First-principles data

Q: What does LDA give for a 2D sheet of ClScTe (ΔL/L0 = +3.6% along the in-plane direction orthogonal to a shortest lattice vector, other dimensions clamped)?
A: The lowest ω_opt(Γ) (< 0 if imaginary) is 27.12 cm^-1.

Task: estimate the LDA result for MgZnSSe in P3m1.
Answer: lowest ω_opt(Γ) (< 0 if imaginary) 37.98 cm^-1, average high-frequency dielectric constant 5.515 and directionally averaged long-wavelength refractive index 2.349

Task: estimate the PET-OMAD-S (machine-learned potential) result for trigonal ordered Sn1.5Ge0.5C in P3m1.
Answer: lowest ω_opt(Γ) (< 0 if imaginary) 19.97 cm^-1

Task: estimate the r2SCAN result for a sheet of WPI.
Answer: lowest ω_opt(Γ) (< 0 if imaginary) 80.06 cm^-1

Task: estimate the PBEsol result for cubic copper tantalum telluride Cu3TaTe4 in P-43m.
Answer: lowest ω_opt(Γ) (< 0 if imaginary) 64.41 cm^-1

Task: estimate the PBE result for hexagonal ordered CaCl1.5Br0.5 in P-6m2.
Answer: lowest ω_opt(Γ) (< 0 if imaginary) 32.69 cm^-1 and average high-frequency dielectric constant 2.535

Task: estimate the MACE-MPA-0 (machine-learned potential) result for monoclinic ordered Ga3.5Al0.5N3Sb in Pm.
Answer: lowest ω_opt(Γ) (< 0 if imaginary) 49.96 cm^-1

Task: estimate the PBEsol result for a 2D sheet of molybdenum telluride MoTe2 (uniaxially strained by +4.8% along a shortest lattice vector, transverse dimensions unchanged).
Answer: lowest ω_opt(Γ) (< 0 if imaginary) 116.2 cm^-1

Task: estimate the PBEsol result for rock-salt HfN ((001)-plane biaxial strain: -1.5%, cell clamped out of plane).
Answer: lowest ω_opt(Γ) (< 0 if imaginary) 510.1 cm^-1

Q: What does PBEsol give for CdSc2O4 in Fd-3m?
A: The lowest ω_opt(Γ) (< 0 if imaginary) is 123.1 cm^-1, the average high-frequency dielectric constant is 4.632, the directionally averaged long-wavelength refractive index is 2.152 and the birefringence (ne − no) is 0.000.

Q: What does LDA give for rhombohedral potassium scandium oxide KScO2 in R-3m (+1.6% (0001) biaxial strain)?
A: The lowest ω_opt(Γ) (< 0 if imaginary) is 132.7 cm^-1.

Q: What does GFN1-xTB (tight binding) give for PbSi5C3Ge3 in P3m1?
A: The lowest ω_opt(Γ) (< 0 if imaginary) is 37.14 cm^-1.

Q: What does Tersoff (force field) give for GeSi5 in Pmma (at 4.5 GPa)?
A: The lowest ω_opt(Γ) (< 0 if imaginary) is 86.87 cm^-1.

Q: What does PET-MAD-S 1.6 (machine-learned potential) give for TiSiO4 in Cmmm (-1.5% biaxial strain in the (001) plane)?
A: The lowest ω_opt(Γ) (< 0 if imaginary) is 126.7 cm^-1.

Task: estimate the PET-OMat-S (machine-learned potential) result for tetragonal intermetallic In2CuSn in P4/mmm.
Answer: lowest ω_opt(Γ) (< 0 if imaginary) -31.37 cm^-1

Q: What does rev-vdW-DF2 give for rhombohedral zinc tin oxide ZnSnO3 in R3m ((0001)-plane biaxial strain: +2.4%, cell clamped out of plane)?
A: The lowest ω_opt(Γ) (< 0 if imaginary) is 114.1 cm^-1.

Task: estimate the LDA result for FeAl in Pm-3m (+2.4% biaxial strain in the (001) plane).
Answer: lowest ω_opt(Γ) (< 0 if imaginary) 344.2 cm^-1

Task: estimate the PET-OMat-S (machine-learned potential) result for cubic intermetallic TiAl2 in Fm-3m (with the lattice vectors of PtAl2).
Answer: lowest ω_opt(Γ) (< 0 if imaginary) 291.7 cm^-1

Task: estimate the PET-OMat-S+D3(BJ) (machine-learned potential) result for CdI2-type HfSe2.
Answer: lowest ω_opt(Γ) (< 0 if imaginary) 88.43 cm^-1

Q: What does GFN1-xTB (tight binding) give for orthorhombic tantalum molybdenum selenide TaMo3Se8 in Imm2?
A: The lowest ω_opt(Γ) (< 0 if imaginary) is 14.60 cm^-1.

Q: What does GFN1-xTB (tight binding) give for rhombohedral tin lead silicide SnPbSi6 in R3m?
A: The lowest ω_opt(Γ) (< 0 if imaginary) is 26.16 cm^-1.

Q: What does PBE give for tetragonal lanthanum titanium tantalum oxide LaTi2TaO8 in I-4m2?
A: The lowest ω_opt(Γ) (< 0 if imaginary) is 99.14 cm^-1, the average high-frequency dielectric constant is 5.266, the directionally averaged long-wavelength refractive index is 2.295 and the birefringence (ne − no) is 0.214.

Q: What does PBE give for tetragonal lead aluminum hafnium oxide PbAl2HfO6 in P4/mmm?
A: The lowest ω_opt(Γ) (< 0 if imaginary) is -220.5 cm^-1, the average high-frequency dielectric constant is 6.269, the directionally averaged long-wavelength refractive index is 2.504 and the birefringence (ne − no) is -0.166.

Task: estimate the PET-OMAD-S+D3(BJ) (machine-learned potential) result for wurtzite InSb in P63mc (+2.4% (11-20) biaxial strain).
Answer: lowest ω_opt(Γ) (< 0 if imaginary) 30.10 cm^-1